## (010)-oriented ordered In0.5Al0.5Sb surface (Cm), film thickness 5.7 Å
PBE results
work function: 4.34 eV

## (100)-oriented ZrCuSn2 surface (P4/nmm), film thickness 8.3 Å
PBEsol results
work function: 4.31 eV

## (100)-oriented TiVO4 surface (I-4m2), film thickness 5.6 Å
PBE results
work function: 4.61 eV

## ordered BiSbSe0.5Te2.5, Sn substitutional on Sb (Sn_Sb) (next to 1 Se and 5 Te) in a sheet, substitution level 1/4
PBE results
remark: doubtful
work function: 4.71 eV

## ZrTe2 (zirconium ditelluride) (P-3m1), ultrathin sheet, 4L
PBE+D3(BJ) results
work function: 4.89 eV

## (111)-oriented L12 Fe3Ga surface, film thickness 6.3 Å
PBE results
work function: 4.75 eV

## Ta5Nb (P2/m), (100) surface, 5.7 Å film
PBE results
work function: 3.75 eV

## TiSi, (100) film, about 10 Å thick, with C for the outermost Si
PBE results
work function: 2.73 eV

## (110)-oriented LaIrP surface (I4_1md), film thickness 5.8 Å
PBEsol results
work function: 3.29 eV

## (100)-oriented ordered TiSi1.5Ge0.5 surface (C2), film thickness 8.5 Å
PBE results
work function: 4.21 eV

## NiSb2 (nickel diantimonide) (Pnnm), (010) slab, film thickness 15.7 Å
r2SCAN results
work function: 4.60 eV

## NiCuAl (F-43m), (110) surface, 3.9 Å film
PBE results
work function: 4.45 eV

## WGeSi, thin (010)-oriented layer, ~8 Å thick ({001} of the parent tetragonal lattice)
PBEsol results
work function: 4.39 eV

## Ti2VN3 (I4/mmm), (001) surface, 18.8 Å film
r2SCAN+rVV10 results
work function: 3.13 eV

## AlRu, thin (110)-oriented layer, roughly 8 Å in thickness, outermost Al sites occupied by Zr
LDA results
work function: 4.60 eV

## YHg (Pm-3m), (110) surface, 13.0 Å film
r2SCAN results
work function: 3.66 eV